crystal  system  functional  remark  result
reaction Mo(N(CH3)2)4(g) + 4 O2(g) → Mo(s) + 8 CO(g) + 12 H2(g) + 2 N2(g)  -  RPBE//rev-vdW-DF2  this method missed its lab check, putting depositions too far uphill  ΔE_elec of reaction -4.85 eV; ΔG at 200 °C with each gas at 1 bar -18.62 eV; ΔG at 300 °C with each gas at 1 bar -20.91 eV; ΔG at 400 °C with each gas at 1 bar -23.21 eV
gaseous Rh(PF3)3  name: tris(trifluorophosphine)rhodium  ωB97X-D3(BJ)  -  charge on the Rh atom from Hirshfeld population analysis (HPA) 0.00 e; least positive Hirshfeld charge on one trifluorophosphine ligand -0.01 e; most positive Hirshfeld charge on one trifluorophosphine ligand 0.02 e; net Hirshfeld spin population at the Rh site 0.67; lowest Hirshfeld spin population on one trifluorophosphine ligand 0.10; highest Hirshfeld spin population on one trifluorophosphine ligand 0.12
low-density a-InGaZnO4 (ρ = 4.75 g/cm³)  Ga atom (neighbours O at 1.83, 1.85 and 1.86 Å; H at 1.60 Å; nearest metal Zn at 3.12 Å; 1.6 Å from the defect) at an O vacancy holding one H (charge +1; as H on metal; the missing O was bonded to 2 In, 1 Ga and 1 Zn; nearest metals Zn at 2.1 Å, Ga at 2.2 Å, In at 2.6 Å, In at 2.7 Å and Ga at 3.3 Å)  r²SCAN  such values missed their lab check; a learned potential made the glass  ⁷¹Ga C_Q 11.3 MHz; electric-field-gradient (EFG) asymmetry η 0.67
amorphous In-Ga-Zn oxide (In:Ga:Zn = 1:2:1)  Zn atom (neighbours O at 1.87, 1.87 and 2.04 Å; nearest metal Ga at 3.18 Å; 2.24 Å from the defect) at an O vacancy (charge +2; the missing O was bonded to 1 Ga and 3 Zn; nearest metals Zn at 2.2 Å, Zn at 2.4 Å, Ga at 2.7 Å, Zn at 2.9 Å and In at 3.5 Å)  r²SCAN  not checked against measurements; a learned potential made the glass; without the cell's charged background, about 0.2 eV higher per unit of positive charge; with the core hole its sign may differ  initial-state Zn 1s binding energy relative to the average for zinc in the defect-free film 1.07 eV; Zn 1s BE shift (initial state only, same atom, defective minus pristine) 1.09 eV
*SiF3CH3 → *SiF2CH3 + *F on t-MoSi2(112) (tetragonal phase, Si-terminated)  -  RPBE//rev-vdW-DF2  -  transition-state energy relative to the gas-phase reactant 1.42 eV
amorphous In-Ga-O with In:Ga = 1:5  O atom (bonded to 3 Ga; 2.76 Å from the defect) at an O vacancy (charge 0; the missing O was bonded to 3 Ga; nearest metals Ga at 1.5 Å, Ga at 1.6 Å, Ga at 2.3 Å, In at 3.1 Å and Ga at 3.4 Å)  HSE06 on r²SCAN geometries  such values missed their lab check; a learned potential made the glass  C_Q(¹⁷O) 6.09 MHz
Al-substituted SiGe (F-43m, 0.926% Al occupancy on the Si site, 2.2×10²⁰ cm⁻³)  atomically ordered alloy, neutral dopants on a regular lattice, r2SCAN cell of the dopant-free crystal, SOC off  LAK on r²SCAN geometries  the same calculation in HSE06 missed its lab check  calculated band gap change of the undoped host at the same hole concentration in a jellium background 0.004 eV; optical effective mass for the same hole doping modelled by a uniform neutralising background instead of dopants 0.305 m0; unscreened free-carrier plasma energy of the dopant-free host under p-type jellium doping to the same carrier concentration 0.991 eV
gaseous CH3CHF2⁺  doublet, cation of: 1,1-difluoroethane  ωB97X-D3(BJ)  -  vibrational zero-point energy 1.555 eV; lowest harmonic vibrational frequency 185 cm-1; highest normal-mode frequency (harmonic) 3253 cm-1